With PBEsol (partly with r2SCAN force constants) + T-matrix and Boltzmann transport, we obtain for As on O's site in beta-Ga2O3 (C2/m) (threefold (two tetrahedral Ga neighbors) O site, charge +1, no free-carrier scattering, averaged over directions) (remark: the same calculation in r2SCAN missed its lab check on dopants that give free carriers; the defect's scattering is probably a little low) a critical defect concentration for a 10% drop in κL at room temperature of 2.7e+19 per cm³ and a critical defect concentration for a 50% drop in κL at room temperature of 4.8e+20 per cm³.
Calculations on an N atom (in C2H6N; bonded to 2 C, and to 2 La of the surface) of the adsorbed product of the step Hf(NMe2)4 → Hf(NMe2)3* + NMe2* on bare (0001)-oriented slab of hexagonal La2O3 (at a coverage of 0.83/nm²) with r2SCAN ΔSCF on r2SCAN+rVV10 geometries (remark: not checked against measurements; the product may have lower forms) yield an initial-state contribution to the N 1s core-level shift relative to N bonded to 2 C and Hf in gas-phase Hf(NMe2)4 of 0.01 eV.
With PBE0-D4//rev-vdW-DF2, we obtain for solid Al2(C5H12N2)(Me)4 (molecular crystal in the P2/c structure, primitive cell of 2 formula units) (remark: the same calculation in rev-vdW-DF2 missed its lab check on differences between like compounds; melting and decomposition are ignored; this method overstates metal-organics' vapor pressures, on average over tenfold) a log10 vapour pressure (Pa) at 25 °C of 0.4, a log10 vapour pressure (Pa) at 50 °C of 1.6, a log10 vapour pressure (Pa) at 100 °C of 3.6, a log10 vapour pressure (Pa) at 150 °C of 5.0 and a T_sub at a vapor pressure of 1 Torr of 334 K.
Calculations on gaseous RhH2F (name: fluorodihydridorhodium) with ωB97X-D3(BJ) (remark: a species has a lower, rearranged form) yield a Rh Hirshfeld charge of 0.41 e, a per-atom H Hirshfeld charge of -0.04 e and a F Hirshfeld charge of -0.32 e.
Calculations on the gas-phase reaction B(CF3)Cl2 → BCl2 + CF3 with a collision-limit estimate on ωB97M(2)//PBE0-D3(BJ) (remark: not checked against measurements) yield a log10(k∞,max/s⁻¹) at 200 °C of -28.0, a log10(k∞,max/s⁻¹) at 300 °C of -19.9 and a log10(k∞,max/s⁻¹) at 400 °C of -14.2.
Calculations on H_i in a-InGaZnO4 (averaged over sites, EF = CBM, ½H2 reference) with DD-PBE0 (remark: a learned potential made the glass; not checked against measurements; some of its traps are shallow in r2SCAN, and may ionise in a larger cell) yield an E_form, charge state -1 of 0.31 eV.
Calculations on the gas-phase reaction Zr(vinyl)(OMe)3 → ZrH(OMe)3 + C2H2 with PBE0-D3(BJ) yield an absolute wavenumber of the transition state's imaginary normal mode of 366 cm^-1, a dTS(C-H), breaking bond of 1.896 Å, a dTS(Zr-C), breaking bond of 2.529 Å and a forming Zr-H bond length in the transition state of 1.905 Å.
With CCSD(T)//ωB97X-D3(BJ), we obtain for the gas-phase abstraction Al(CH3)3 + OH → Al(CH2)(CH3)2 + H2O a ΔrH(298 K) of -86.7 kJ mol⁻¹.
With DFT-r2SCAN, we obtain for an ordered alloy with germanium at a site fraction x = 1/32 on the silicon sublattice of Si (Fd-3m) (I-43m Si31Ge cell, zero net charge, (111)[11-2] shear deformation with all other strains free to relax) a minimum Si–Ge distance at maximum stress among atoms that are neighbors in the unstrained crystal of 2.39 Å, a length of the longest original Si–Ge bond at the stress maximum of 2.49 Å, a d_min(Si–Si) at peak stress (neighbor pairs of the unstrained lattice) of 2.33 Å and a maximum Si-Si distance at maximum stress among pairs that are neighbors at zero strain of 2.43 Å.
With PBEsol ΔSCF on r2SCAN+rVV10 geometries, we obtain for a surface O atom (bonded to Si, and to Si of the adsorbate; 0.3 Å below the adsorbate-free surface's top heavy atom) beside the adsorbed product of the step O-SiH3* + O3 → O-SiH2(OOOH)* (earlier: SiH3(NiPr2) binds at O-H and loses NiPr2 as HNiPr2) on low-cristobalite SiO2 (101) facet terminated by single silanols at 4.9/nm² (at a coverage of 0.61/nm²) (remark: its lab check passed, but had no case like this; the product may have lower forms) an O 1s core-electron binding energy (CEBE) from the adsorbate-free substrate's vacuum level on a scale anchored to one measured line of 538.05 eV and a XPS chemical shift of O 1s from the substrate component of 0.11 eV.
Calculations on the etch step (*Ge)2(*GeCl)GeCl → (*Ge)2GeCl2 + *Ge (Cl moving from its neighbour; once the site has reacted with 1 Cl2) on unpassivated Ge(100) surface, p(2×2) reconstruction with buckled dimers (1.28 nm^2 surface supercell) with rev-vdW-DF2//r2SCAN+rVV10 (remark: not checked against measurements; other bonds change too; the product isn't quite the equation's) yield a reaction energy of 0.24 eV.
Calculations on the band of the Si-C stretch of CH3 bonded to Si (mixed with the skeletal bend at Si bonded to C and three N; rock of CH3 bonded to Si; the lower in wavenumber of 2 such; one mode per cell) at the reacting site after the step N-H* + SiMe2(NMe2)2 → N-SiMe(NMe2)2* + CH4 on β-Si3N4(0001) surface terminated with 6.0 NH2 and 6.0 NH per nm² (supercell cross-section 1.5 nm²) with rev-vdW-DF2 (remark: the product may have lower forms) yield a mean length of the bonds involved in the stretch of 1.881 Å.
Calculations on an O atom (bonded to 1 In and 2 Ga at 1.86 to 2.13 Å) in non-crystalline In–Ga–Zn oxide with [In]:[Ga]:[Zn] = 2:1:1 (no defects, quench #5) with HSE06 on r2SCAN geometries (remark: such values missed their lab check; a learned potential made the glass) yield an electric quadrupole coupling constant C_Q of the O-17 nucleus of 5.07 MHz.
With DFT-HSE06, we obtain for wurtzite AlN with Zn on 4.17% of the cation sites and Zr on 4.17% of the cation sites (stress-free, one quasi-random Al44Zn2Zr2N48 cell) a basal-plane static dielectric constant at fixed strain of 8.20 and a static relative permittivity εr along c at constant strain of 10.05.
Calculations on H interstitial in amorphous In-Ga-Zn-O (In:Ga:Zn = 10:1:1) (EF − E_CBM = 0, Δμ = 0 with respect to ½H2) with DFT-HSE06 (remark: a learned potential made the glass; the activation energy is too high, to judge by measurements) yield a standard deviation over samples of the lowest formation energy plus long-range migration barrier, charge +1 of 0.09 eV.
Calculations on an unsupported 5-cation-layer (111) slab cleaved from ferroelectric o-ZrO2 (Pca21) (bulk P ∥ c, 1×2 cell, 1 × [F⁻(ads) on the +P face, substitutional F_O on the −P face] per 92 Å² cell) with r2SCAN+rVV10 (remark: not checked against measurements; includes the effect of the field from its faces' net charge) yield a slab excess energy over the bulk crystal and isolated HF and H2O at 0 K, divided by the combined area of both faces of 1.263 J/m2, an E_form referenced to monoclinic P21/c bulk and free molecular HF and H2O at 0 K of 395.4 meV per cation and an energy change ΔE on adding charges to the faces of the bare film by uptake of HF and loss of H2O (per pair, negative when favoured) of -3.727 eV.
Calculations on Zn-Si co-doped h-BN-like GaN (16.7% Zn, 16.7% Si of cation sites), constrained to be planar (cell and ions relaxed to zero stress, single Ga32Zn8Si8N48 SQS cell) with r2SCAN+rVV10 yield a Bader charge of Ga (average) of 1.70 e, a Bader charge of Zn (average) of 1.15 e, a Bader charge of Si (average) of 3.12 e and a Bader charge of N (average) of -1.85 e.
Calculations on niobium atom replacing molybdenum in a free-standing 2H-MoS2 monolayer with r2SCAN+rVV10 (remark: not checked against measurements) yield a neutral formation energy from bcc Nb and bcc Mo of -0.38 eV.
Calculations on the gas-phase reaction Ru(chd)(CO)2 + HOSiH2OSiH2OH → RuH(OSiH2OSiH2OH)(chd)(CO)2 (second reactant: a molecular model of a pair of neighbouring silanols; surface modeled: silica; chd: 1,3-cyclohexadiene) with ωB97X-D3(BJ) (remark: the new group bends back onto the metal, which a surface may not allow) yield a Hirshfeld charge of the ruthenium atom in the product of 0.35 e.
With HSE06 on r2SCAN geometries, we obtain for a Zn atom (bonded to 4 O at 1.93 to 2.04 Å) (the lower in coupling of 2 such) in non-crystalline In–Ga–Zn oxide with [In]:[Ga]:[Zn] = 5:1:3 (no defects, quench #3) (remark: such values missed their lab check; a learned potential made the glass) a C_Q(⁶⁷Zn) of -12.6 MHz.
With DD-RSH-CAM, we obtain for Cu on Ca's site in CaF2 (Fm-3m) (remark: this charge state isn't settled) a nearest-neighbor Cu-Ca distance (charge state -4) of 2.85 Å and a displacement of Cu from the lattice site in charge state -4 of 1.07 Å.
Calculations on the reaction cyclo[CH(SiCl3)CHCHCHCH]* → (Cp)* + SiCl3* on Si-terminated NbSi2(10-12) with rev-vdW-DF2 yield a dTS(Si-C), breaking bond of 2.02 Å, a magnitude of the TS imaginary frequency with the slab atoms held fixed of 72 cm^-1, a net Bader charge on the adsorbate in the activated complex of -1.06 e and a ZPE correction to Ea,fwd of -0.08 eV.
Calculations on carbon-doped GaAs (F-43m) with a dopant concentration of 6.9×10²⁰ atoms/cm³ (3.12% of the arsenic replaced) (neutral dopants arranged periodically, fixed undoped r2SCAN cell, without spin-orbit interaction) with DFT-r2SCAN (remark: not checked against measurements) yield a no. of itinerant holes per dopant atom of 1.
Calculations on the surface reaction SiH3SiH2SiH2_ads → SiH3SiH2_ads + SiH2_ads on tetragonal MoSi2(112), Si termination with rev-vdW-DF2 yield a r‡(Si–Si), breaking bond of 2.41 Å, a magnitude of the TS imaginary frequency with the slab atoms held fixed of 84 cm^-1, a net Bader charge on the adsorbate in the activated complex of -0.01 e and a ZPE correction to Ea,fwd of -0.02 eV.
Calculations on an O atom (bonded to 1 In and 3 Ga; 2.93 Å from the defect) at an O vacancy holding one H (charge -1; as H on metal; the missing O was bonded to 1 In and 2 Ga; nearest metals In at 1.5 Å, Ga at 1.7 Å, Ga at 2.7 Å, Ga at 3.5 Å and In at 3.7 Å) in non-crystalline In-Ga oxide of metal composition In:Ga = 1:1 with DFT-r2SCAN (remark: such values missed their lab check; a learned potential made the glass; metals trap two of the electrons, and in HSE06 such forms are almost never as stable as charge +1) yield an electric quadrupole coupling constant C_Q of the O-17 nucleus of 2.34 MHz and an electric-field-gradient (EFG) asymmetry η of 0.68.
With DFT-r2SCAN, we obtain for H interstitial in amorphous In-Ga-Zn-O (In:Ga:Zn = 3:2:1) (structure 4, 174 atoms per cell, EF = EC, μ = ½E(H2)) (remark: a learned potential made the glass; the activation energy is too high, to judge by measurements) a formation plus migration energy for long-range diffusion, from the lowest-energy site, charge state +1 of -0.20 eV.
With DFT-r2SCAN, we obtain for an O atom (bonded to 1 In and 3 Zn; 2.80 Å from the defect) at interstitial H (charge -1; as a hydroxyl; nearest metals Zn at 2.5 Å, Zn at 2.5 Å, Zn at 2.6 Å, Zn at 2.8 Å and Zn at 3.0 Å) in non-crystalline In–Ga–Zn oxide with [In]:[Ga]:[Zn] = 1:3:6 (remark: such values missed their lab check; a learned potential made the glass; it may ionize in a larger cell; metals trap two of the electrons, and in HSE06 such forms are almost never as stable as charge +1; the sign means little, as η is near 1) an electric quadrupole coupling constant C_Q of the O-17 nucleus of -1.91 MHz and an electric-field-gradient (EFG) asymmetry η of 0.96.
Calculations on wurtzite AlN with Gd on 8.33% of the cation sites ((0001) film at 0% biaxial strain, one quasi-random Al44Gd4N48 cell, lowest unconstrained path found for polarization reversal in 48 formula units) with r2SCAN+rVV10 (remark: not checked against measurements) yield a barrier height for polarization switching of 71.7 meV per formula unit.
Calculations on the isolated neutral O–Mo diatomic system (lowest-energy state found, ratio of the interatomic potential to the unscreened nuclear repulsion) with scalar-relativistic r2SCAN (remark: not checked against measurements) yield a screening function φ(1 Å) of 0.00714, a screening function φ(1.1 Å) of 0.00396, a screening function φ(1.2 Å) of 0.00178, a screening function φ(1.3 Å) of 0.000299, a screening function φ(1.4 Å) of -0.000679 and a screening function φ(1.5 Å) of -0.00129.
With r2SCAN+rVV10, we obtain for the reaction In* + 3 F* + SiCl4(g) → In vacancy + InF2Cl(g) + SiFCl3(g) at a top In atom (originally bonded to 6 F) on InF3 surface with (01-12) orientation (1.17 nm^2 surface supercell) (remark: this method missed its lab check on which materials etch) an overall reaction energy per atom removed of 3.89 eV.
With HSE06-D3(BJ)//r2SCAN+rVV10, we obtain for the reaction O-Ti(OiPr)3* + O3 → O-Ti(OiPr)2(OCMe2-OOOH)* (oxidant's insertion; following O-H* + Ti(OiPr)4 → O-Ti(OiPr)3* + iPrOH; the grafted Ti is bonded to one O and one OH of the surface) on hydroxylated (001) surface of anatase TiO2, bearing 4.7 terminal OH groups per square nanometre (periodic surface cell, 1.28 nm²) (remark: not checked against measurements; one determinant describes ozone poorly) an Ea from the adsorbed state of 0.09 eV, a transition-state energy relative to the separated reactants of 0.07 eV, a barrier for the reverse reaction of 2.63 eV and an effective energy barrier (largest climb from any state to any later state on the path) of 0.09 eV.
With RPBE + Boltzmann transport, we obtain for Ti5Si3 (P63/mcm) (remark: the same calculation in r2SCAN missed its lab check) a phonon-limited electron mean free path at 295 K along the a axis, calculated as ρλ divided by the phonon-limited resistivity of 4.14 nm, an electron mean free path in the c direction at 295 K, as the ρλ product over the electron-phonon resistivity of 5.01 nm, a current-weighted electron mean free path along the a axis at 295 K of 4.38 nm and a c-axis electron mean free path at 295 K (current-weighted average) of 5.27 nm.